DFT results

| Crystal | Space group | System | Method | Remark | Result |
|---|---|---|---|---|---|
| BaPbPI | Pmm2 | - | GLLB-SC | doubtful | hole mass (harmonic mean over directions) 1.185 m_e |
| SrCaNb₂O₆ | Imm2 | - | PBEsol | - | density of states within about 0.2 eV of the Fermi level 0.283 states/eV per atom |
| wurtzite zinc telluride | - | - | MACE-MPA-0+D3(BJ) (machine-learned potential) | - | lowest optical phonon at the zone centre (negative if imaginary) 36.70 cm⁻¹ |
| NbMnSi | P6̄2m | - | r²SCAN+rVV10 | - | magnetic moment 0.79 μB/atom |
| Ge₂SiP₃ | - | isolated sheet, under an in-plane biaxial strain of +3% | MACE-MPA-0+D3(BJ) (machine-learned potential) | - | energy relative to the unstrained cell 17.39 meV/atom; mean in-plane stress, positive in tension 2.802 N/m |
| Pb₂HfTiO₆ | P4mm | - | PBEsol | - | hole mass (harmonic mean over directions) 0.511 m_e; elastic constant C11 266.7 GPa; elastic constant C12 92.05 GPa; elastic constant C13 88.60 GPa; elastic constant C33 149.0 GPa |
| Pt3NiTi2Si2 | Pm | - | PBE | - | volume 14.9 Å³/atom |
| ThPt₂ | Fd3̄m | - | LDA | - | volume 19.0 Å³/atom |
| CoCu | P3m1 | - | MEAM (force field) | - | energy relative to the P63/mmc order -56.28 meV/atom |
| NaBiS₂ (sodium bismuth sulfide) | P6̄m2 | - | PBEsol | - | volume 29.2 Å³/atom |
| LaY₂LuO₆ | Pm | +2.25% [001]/[010] shear strain | HSE06@PBE | - | computed band gap 5.84 eV |
| SrFBr | P6₃/mmc | - | HSE06 | - | computed band gap 6.31 eV |
| Cd5Zn3S8 | Cm | - | PBE | - | density 4.440 g/cm³; mean distance to the nearest neighbour 2.437 Å; lattice constant a 26.67 Å; lattice constant b 4.046 Å; lattice constant c 7.062 Å; β of the conventional cell 95.32 ° |
| In₃Ga₃P₂As₄ | Cm | - | PET-OMat-S (machine-learned potential) | - | volume 25.7 Å³/atom |
| ordered CdTe₀.₅Se₀.₅ | Cm | +1.5% [010] uniaxial strain | vdW-DF-cx | - | electron effective mass 0.06 m_e |
| Ru₁₁Ir | Pmm2 | - | RPBE | - | volume 14.0 Å³/atom |